Simulation summary

e + Bi(OH)₃ → OH + Bi(OH)₂+ + 2e (dissociative ionization, gas phase) | PBE0-D3(BJ)//ωB97X-D3(BJ) (remark: not checked against measurements) | 0 K thermochemical threshold energy: 10.80 eV
the gas-phase dissociative ionization e⁻ + WO(OMe) → W(OMe) + O⁺ + 2 e⁻ | ωB97M-V//ωB97X-D3(BJ) (remark: not checked against measurements; a ground state's spin is unsure) | 0 K thermochemical threshold energy: 21.26 eV
the gas-phase dissociative electron attachment e⁻ + RhCp(cod) → Rh(cod)⁻ + Cp, cod: 1,5-cyclooctadiene | PBE0-D3(BJ)//ωB97X-D3(BJ) (remark: not checked against measurements; a ground state's spin is unsure) | 0 K thermochemical threshold energy: 3.89 eV
reaction ZrF₂(OH)₂(g) + e⁻ → ZrF₂(OH)(g) + OH⁻(g) | ωB97M-V//ωB97X-D3(BJ) (remark: not checked against measurements) | 0 K thermochemical threshold energy: 3.78 eV
the gas-phase ion-pair formation e⁻ + BMeCl2 → BCl2⁺ + CH3⁻ + e⁻ | ωB97M-V//ωB97X-D3(BJ) (remark: not checked against measurements) | 0 K thermochemical threshold energy: 11.76 eV
dissociative attachment process e + MoOBr₃ → Br⁻ + MoOBr₂ in the gas phase | r²SCAN-D4//ωB97X-D3(BJ) (remark: not checked against measurements) | 0 K thermochemical threshold energy: -0.31 eV
gas-phase dissociative electron attachment e⁻ + TeH(NEtMe) → TeH⁻ + NEtMe | r²SCAN-D4//ωB97X-D3(BJ) (remark: not checked against measurements) | 0 K thermochemical threshold energy: -0.57 eV
gas-phase electron-impact dissociative ionization e + TeO₂F → TeO₂⁺ + F + 2e | ωB97M-V//ωB97X-D3(BJ) (remark: not checked against measurements) | 0 K thermochemical threshold energy: 13.29 eV
fragmentation of an isolated Zr(OH)₂ molecule into Zr(OH)⁻ and OH upon electron attachment | r²SCAN-D4//ωB97X-D3(BJ) (remark: not checked against measurements; a ground state's spin is unsure) | 0 K thermochemical threshold energy: 4.92 eV
gas-phase dissociative electron attachment e⁻ + Hdmae → dmae + H⁻, parent molecule: 2-dimethylaminoethanol, dmae: 2-dimethylaminoethoxyl radical | CCSD(T)//ωB97X-D3(BJ) (remark: not checked against measurements) | 0 K thermochemical threshold energy: 3.78 eV
gas-phase dissociative electron attachment e⁻ + PH(OMe) → PH + OCH3⁻ | PBE0-D3(BJ)//ωB97X-D3(BJ) (remark: not checked against measurements) | 0 K thermochemical threshold energy: 1.82 eV
the gas-phase ion-pair formation e⁻ + BHBr → BH⁺ + Br⁻ + e⁻ | r²SCAN-D4//ωB97X-D3(BJ) (remark: not checked against measurements) | 0 K thermochemical threshold energy: 10.25 eV